DFT results

| crystal | symmetry | functional | result |
|---|---|---|---|
| tetragonal TiHf2Mg2 | I4/mmm, no. 139 | DFT (r2SCAN) | states at Fermi level with spin-orbit coupling 0.61 per eV per atom; cohesive energy with spin-orbit coupling 4.00 eV/atom |
| Fe5CoIr6 | C2/m | r2SCAN+SOC | orbital moments (spins along [1 0 −2], Co) 0.073 μB; orbital moments (spins along b, Co) 0.073 μB |
| Y2FeCoGe4 | Amm2 | DFT (r2SCAN) | formation energy -0.52 eV/atom |
| monoclinic Cu3Ca2Si2 | C2/m, no. 12 | DFT (r2SCAN) | interband ε2 (0.5 eV) 28; interband ε2 (0.75 eV) 37; interband ε2 (1 eV) 26; interband ε2 (1.25 eV) 20; interband ε2 (1.5 eV) 21; interband ε2 (2 eV) 14 |
| Zn2CoWO6 | R3 | r2SCAN+U shifted to the HSE06 gap | refractive index at 589 nm (across c) 2.36; refractive index at 589 nm (along c) 2.31 |
| tetragonal Ir12CrTi3 | P4/mmm, no. 123 | DFT (r2SCAN) | states at the Fermi level per eV per atom of its element (Ti 3d) 0.29; states at the Fermi level per eV per atom of its element (Cr 3d) 0.72; states at the Fermi level per eV per atom of its element (Ir 5d) 0.59 |
| trigonal MoWScO6 | P-31c, no. 163 | r2SCAN+U | electrons per atom (filled shells, O 2p) 4.9; band centre from the valence band top (filled shells, O 2p) -3.64 eV |
| rhombohedral VCr3MgS8 | R3m, no. 160 | DFT (r2SCAN) | nearest neighbours (V–S) 2.23 Å; nearest neighbours (Mg–S) 2.37 Å; nearest neighbours (Cr–S) 2.38 Å |
| orthorhombic LaBTeO5 | Pbca, no. 61 | DFT (r2SCAN) | distance to the next valence band 0.00 eV |
| tetragonal Ru3Ta2Zr | P4/mmm, no. 123 | DFT (r2SCAN) | mean Bader basin volume (Zr) 14.2 Å³; mean Bader basin volume (Ta) 13.1 Å³; mean Bader basin volume (Ru) 19.3 Å³ |
| MgZn | Cmmm | DFT (r2SCAN) | quadrupole coupling size (Zn) 6.50 MHz; highest NQR line (Zn) 1.92 MHz |
| C6H6CeNO8S | P-1 | r2SCAN+rVV10 | electrons per atom (filled shells, Ce 4f) 1.2; band centre from the valence band top (filled shells, Ce 4f) -0.31 eV; electrons per atom (filled shells, C 2p) 2.4; band centre from the valence band top (filled shells, C 2p) -7.21 eV; electrons per atom (filled shells, O 2p) 4.7; band centre from the valence band top (filled shells, O 2p) -5.69 eV |
| triclinic SnCu2BaSe3S | P1, no. 1 | r2SCAN+rVV10 shifted to the HSE06 gap | refractive index at 589 nm (at 35° from a) 2.72; refractive index at 589 nm (at 41° from b) 3.23; refractive index at 589 nm (at 9° from c) 3.53 |
| hexagonal GaCdDy | P-62m, no. 189 | DFT (r2SCAN) | formation energy -0.61 eV/atom |
| triclinic Na8CmO6 | P-1, no. 2 | hybrid DFT (HSE06) | theoretical least direct gap 1.60 eV; theoretical band gap with spin-orbit coupling 1.43 eV |
| monoclinic CuCeOTe | P21/m, no. 11 | DFT (r2SCAN) | site moments (Ce) 0.93 μB |